{"compound": "α-quartz SiO2(0001) with 9.7 geminal silanols per nm²", "system": "etch step (*O)2SiCl2 + HCl(g) + H2O(g) → (*O)SiCl3 + *OH + H2O(g) (HCl breaking the Si-O back bond, with H2O as the proton's relay), 1.44 nm² cell", "method": "HSE06-D3(BJ)//r2SCAN+rVV10 with a ωB97M-V cluster correction", "remark": "r2SCAN+rVV10 missed its lab check on barriers; a lower path may exist; a proton is already shared or passed in the adsorbed state", "activation barrier relative to the adsorbed reactants [eV]": 2.14}
{"compound": "F-terminated Ge(110) with one F per top-layer Ge atom", "system": "etch step F(g) → F (on the site's own Ge), with the surface's Ge-Ge (the named bond) parted (the first reaction of F• near the Ge-Ge chain bond of (*Ge)(*GeF)GeF2; once the site has reacted with 1 F2), lateral cell area of 1.36 nm²", "method": "r2SCAN+rVV10", "remark": "this method missed its lab check on barriers; another bond may react more easily; no saddle was found; semilocal DFT tends to lower or remove radicals' barriers", "reaction barrier with respect to the path's starting point [eV]": 0.00}
{"compound": "amorphous In2O3", "system": "reaction In-O + H2 → In-H + H-O of one molecule with one In-O bond, at one 2.13 Å bond picked for a low transition state, with the attacked In bonded to 5 O, and the leaving O to 4 In at angles of 102°, 112° and 141° to the bond", "method": "r2SCAN on r2SCAN+rVV10 geometries", "remark": "barely checked against measurements; a learned potential made the glass; other bonds change too; probably about 0.2 eV too low, to judge by coupled cluster on molecules; the search is unsure in glasses with a metal; reducing the cations instead may be far more favourable; next to no barrier is left with zero-point energy", "E_act with respect to the molecule's most favorable state next to the bond [eV]": 0.02}
{"compound": "2×1-reconstructed Si(001) with all other surface sites terminated by Cl", "system": "reaction I* + H* → HI(g) (recombinative desorption) at the two atoms of one dimer (Ge-I and Ge-H), periodic cell with a 2.36 nm² cross section", "method": "RPBE//r2SCAN+rVV10", "remark": "r2SCAN+rVV10 missed its lab check on barriers", "energy barrier [eV]": 1.45, "E(TS) − E(adsorbed products) [eV]": 0.09, "overall E_a (max. rise from any state to a later state, incl. desorption) [eV]": 1.51}